Compound & System & Theory & Remark & Hafnium-177 hyperfine interaction tensor eigenvalue closest to zero [MHz] & ¹⁷⁷Hf principal hyperfine coupling constant (middle by magnitude) [MHz] & Largest-magnitude principal value of the ¹⁷⁷Hf hyperfine tensor [MHz] \\
\hline
baddeleyite-type hafnium(IV) oxide & Y atom occupying a Hf lattice site complexed with a W atom occupying a Hf lattice site, charge -1, spin 1, about C1 symmetry, nucleus: Hf with 7 O at 2.00 to 2.29 Å, 3.4 Å from the atom with the most spin & hybrid DFT (HSE06) & hardly checked against measurements for such a metal; the isotropic part lacks core polarization & 3.76 & 4.23 & 5.21 \\